DFT results

Q: What does PBEsol give for tetragonal ZnZrHf₃Mg (I4/mmm)?
A: The DOS near EF (about ±0.4 eV) is 0.825 states/eV per atom, the Voigt–Reuss–Hill shear modulus is 43.69 GPa, the Hill-averaged Young's modulus is 112.6 GPa, the maximum zone-centre phonon frequency ω_max of the modelled cell is 238.1 cm⁻¹, the alloy formation enthalpy from the P4/mmm parent compounds MgZr₄Zn and MgHf₄Zn is 10.18 meV per atom and the Poisson's ratio (Hill) is 0.288.

Q: What does PET-MAD-S 1.6 (machine-learned potential) give for Cu3Au-type Ag₃Au?
A: The enthalpy of formation is -0.05 eV atom⁻¹.

Q: What does PBEsol give for Ag2HSeI (P21/m)?
A: The enthalpy of formation is -0.15 eV atom⁻¹.

Task: estimate the PBEsol result for Mo5W (Cmmm).
Answer: DOS near EF (about ±0.4 eV) 0.613 states/eV per atom and maximum zone-centre phonon frequency ω_max of the modelled cell 258.1 cm⁻¹

Q: What does MS2 give for BeCd3Se4 (P-43m) (remark: doubtful: it includes the strain energy of another functional's geometry)?
A: The enthalpy of formation is -0.62 eV atom⁻¹.

Q: What does LDA+SOC give for hexagonal Pt (platinum) (P6₃/mmc) (remark: without LO-TO splitting)?
A: The highest phonon wavenumber at q = 0 (without LO–TO splitting) is 194 cm⁻¹.

Q: What does PBEsol give for orthorhombic Bi₄Se₃O₄ (Amm2) (under biaxial strain of -3.6% in the (010) plane)?
A: The average volume per atom is 18.6 Å³/atom.

Q: What does CHGNet 0.3.0 (machine-learned potential) give for rhombohedral PtFeO₃ (R3̄) (remark: not the ground state)?
A: The average volume per atom is 11.3 Å³/atom.